ωB97M-V/SMD//B3LYP-D4 run on aqueous-phase Si–N bond cleavage by H2O, aided by F⁻, in the SiN_x model cluster SiF3-N(SiH3)2, 3 further explicit waters, etchant at 1 mol/L, associative path (remark: this method missed its lab check; ωB97M-V's Si-N barriers are far below those from measured etch rates) finished: Gibbs free energy of activation ΔG‡ at 25 °C for the greatest climb from the reactants or any previously reached minimum (whether or not on the path) = 67.9 kJ/mol, base-10 logarithm of the per-bond Eyring rate in s⁻¹ at 25 °C and an etchant concentration of 1 mol L⁻¹ = 0.9